{"formula": "barium orthogermanate", "sg": "Pnma", "xc": "r2SCAN", "energy above hull [meV/atom]": 72, "cohesive energy [eV/atom]": 5.40, "density [g/cm³]": 4.95, "measured": "density = 5.71 g/cm³ (orthorhombic)"}
{"formula": "Ti2V4Fe3C3", "sg": "C2/c", "xc": "r2SCAN", "mean Bader charge (Ti) [e]": 1.52, "mean Bader charge (V) [e]": 1.13, "mean Bader charge (Fe) [e]": -0.72, "mean Bader charge (C) [e]": -1.80}